formula; symmetry; functional; result
CrCsLiO4; F-43m, cubic; GGA-PBE; "shear modulus (Hill average) 12.24 GPa; Young's modulus (Hill average) 32.75 GPa; elastic constant C11 42.42 GPa; elastic constant C12 29.38 GPa; elastic constant C44 18.63 GPa"
FeMnNi4Pt2; Pmm2, orthorhombic; PET-OMat-S (machine-learned potential); "shear modulus (Hill average) 91.32 GPa; Young's modulus (Hill average) 234.3 GPa; Poisson's ratio (Hill average) 0.283; longitudinal speed of sound in a polycrystal 4.977 km/s; transverse speed of sound in a polycrystal 2.738 km/s; elastic Debye temperature 391.1 K"
Al2AsIn6P7; P3m1, trigonal; PET-OMAD-S (machine-learned potential); "shear modulus (Hill average) 31.74 GPa; Young's modulus (Hill average) 82.06 GPa; elastic constant C11 109.9 GPa; elastic constant C12 47.01 GPa; elastic constant C13 38.07 GPa; elastic constant C33 127.7 GPa"
IrPt3GeSi3; Pm; SevenNet-0 (machine-learned potential); "shear modulus (Hill average) 26.73 GPa; Young's modulus (Hill average) 75.77 GPa; Poisson's ratio (Hill average) 0.417; longitudinal speed of sound in a polycrystal 3.891 km/s; transverse speed of sound in a polycrystal 1.465 km/s; elastic Debye temperature 198.2 K"